* ordered Ba0.5Sr0.5Al2O4 in P1: HSE06 hybrid DFT (remark: doubtful: the cell and its end members may not have kept one structure) SrAl2O4–BaAl2O4 mixing energy (C2 endmembers as reference) 4.450 meV per atom